| Crystal | Space group | System | Method | Remark | Result |
|---|---|---|---|---|---|
| rhombohedral Cd2Ba6As2S5 | R-3m, no. 166 | - | HSE06 hybrid DFT | - | calculated least direct gap 1.46 eV |
| hexagonal InHg3Na2 | P-6m2, no. 187 | (0001) slab | r2SCAN meta-GGA | on the Hg side of (0001), C nearest to Hg, O to Hg and Na | barrier to splitting gaseous CO2 in r2SCAN 3.05 eV; barrier to splitting adsorbed CO2 in r2SCAN 3.14 eV; transition-state energy for splitting CO2 in r2SCAN 3.05 eV; energy of CO2's fragments side by side in r2SCAN 2.92 eV |
| trigonal Ru7Ba8O24 | P3m1, no. 156 | - | HSE06 hybrid DFT | - | calculated band gap 0.56 eV |
| Si5C5H2 | Cmc21 | (010) surface | r2SCAN+rVV10 | - | surface energy 0.17 J/m² |